Be3Hg2ZnS6 (space group P3m1, no. 156) was studied in r2SCAN, where its volume equals 18.7 Å³/atom.

InSe (space group Pnnm) was studied in HSE06, where its volume equals 28.1 Å³/atom.

WAgNi4 (space group F-43m, no. 216) was studied in optB88-vdW, where its volume equals 12.4 Å³/atom.

Ag2Zn2AlGaSe6 (space group P1, no. 1) was studied in r2SCAN, where its volume equals 24.1 Å³/atom.